Calculated properties

## PbTmCuSe3 in Pnma
r2SCAN meta-GGA results
⟨q<sub>Bader</sub>⟩(Pb): 1.07 e
⟨q<sub>Bader</sub>⟩(Tm): 1.88 e
⟨q<sub>Bader</sub>⟩(Cu): 0.30 e
⟨q<sub>Bader</sub>⟩(Se): -1.08 e

## NaTiIO6 in P-31c
r2SCAN shifted to the HSE06 gap results
photon energy hν at the 1 per micron onset of direct absorption: 4.32 eV
calculated absorption onset energy minus bandgap: 0.45 eV
photon energy hν at the 10 per micron onset of direct absorption: 4.89 eV
direct optical absorption coefficient α at λ = 589 nm: 0.00 per μm
theoretical maximum power conversion efficiency of a 0.5 μm thick solar cell from direct absorption: 0.0 %

## PdPt2Bi in Imma
r2SCAN meta-GGA results
Fermi-level DOS projected onto Pd 4d orbitals (per eV per Pd atom): 0.61
Fermi-level DOS projected onto Pt 5d orbitals (per eV per Pt atom): 0.50
Fermi-level DOS projected onto Bi 6s orbitals (per eV per Bi atom): 0.089
Fermi-level DOS projected onto Bi 6p orbitals (per eV per Bi atom): 0.38

## orthorhombic CaCoMg<sub>14</sub>O<sub>16</sub> in Pmmm, #47
r2SCAN+U results
hole effective mass along b: 17 m_0
hole effective mass along the a axis: 17 m_0